DFT results

| Formula | Space group | Method | Result |
|---|---|---|---|
| SnZrC2 | P-4m2, No. 115 | MACE-MPA-0 (machine-learned potential) | elastic stiffness coefficient c44 30.57 GPa; ν (Hill average) 0.391; speed of sound (longitudinal, polycrystalline) 4.709 km s⁻¹; transverse elastic wave velocity in the polycrystal 1.992 km s⁻¹; Debye temperature derived from elastic moduli 264.8 K |
| TaFeBa2O6 | P4/mmm, No. 123 | PET-OMat-S (machine-learned potential) | elastic stiffness coefficient c44 96.77 GPa |